r2SCAN run on NiSi (Pnma), interstitial sulfur (S_i) diffusion, in its equilibrium configuration S kicks out a host Ni atom and occupies its site (remark: not checked against measurements; the small cell strains the saddle, raising its energy; an unconverged hop may be higher; a lower path may have been missed) finished: migration barrier for diffusion along [010] (without zero-point energy) = 1.45 eV, migration barrier for diffusion along [010] (with zero-point energy) = 1.43 eV
r2SCAN run on TiSi (Pnma), O migration by the interstitial mechanism (remark: not checked against measurements) finished: migration barrier for diffusion along [010] (without zero-point energy) = 0.67 eV, migration barrier for diffusion along [010] (with zero-point energy) = 0.65 eV
r2SCAN+rVV10 on rescaled r2SCAN geometries run on Ni2Si (Pnma), interstitial carbon (C_i) diffusion (remark: not checked against measurements) finished: migration barrier for diffusion along [010] (without zero-point energy) = 0.89 eV, migration barrier for diffusion along [010] (with zero-point energy from r2SCAN) = 0.85 eV